DFT results

wurtzite GaN (space group P63mc), Mn on Ga's site next to interstitial Be, charge +2, spin 2, about Cs symmetry, nucleus: Mn with 4 N at 1.93 to 2.21 Å, part of the defect and with the most spin by r2SCAN on HSE06 geometries (remark: transition-metal guests' couplings missed their lab check; the orbital term is left out, and may be large) -> isotropic ⁵⁵Mn hyperfine coupling a -54.5 MHz, axial ⁵⁵Mn hyperfine coupling b (A∥ = a + 2b) -20.5 MHz
diamond cubic Si (space group Fd-3m), Au on Si's site next to interstitial Mn, charge -1, spin 5/2, about C3v symmetry, nucleus: Mn with 9 Si at 2.50 to 2.76 Å and 1 Au at 2.52 Å, part of the defect and with the most spin by r2SCAN on HSE06 geometries (remark: transition-metal guests' couplings missed their lab check; sensitive to the k-mesh; rough, as it's sensitive to the k-mesh; the orbital term is left out, and may be large) -> isotropic ⁵⁵Mn hyperfine coupling a 14.8 MHz, axial ⁵⁵Mn hyperfine coupling b (A∥ = a + 2b) -2.61 MHz
zinc-blende Si$_{0.5}$Ge$_{0.5}$, Mn$_{\mathrm{Si}}$, an ordered alloy, charge 0, spin 3/2, about C3v symmetry, nucleus: Mn with 4 Ge at 2.45 to 2.51 Å, part of the defect and with the most spin by DD-PBE0 on HSE06 geometries (remark: transition-metal guests' couplings missed their lab check; may be spin-contaminated; sensitive to the k-mesh; the orbital term is left out, and may be large) -> isotropic ⁵⁵Mn hyperfine coupling a -42.1 MHz, axial ⁵⁵Mn hyperfine coupling b (A∥ = a + 2b) 12.8 MHz
wurtzite ZnO (space group P63mc), Mn on Zn's site, charge 0, spin 5/2, about C3v symmetry, nucleus: Mn with 4 O at 2.03 to 2.04 Å, part of the defect and with the most spin by r2SCAN on HSE06 geometries (remark: transition-metal guests' couplings missed their lab check; the orbital term is left out, and may be large) -> isotropic ⁵⁵Mn hyperfine coupling a -107 MHz, axial ⁵⁵Mn hyperfine coupling b (A∥ = a + 2b) 0.01 MHz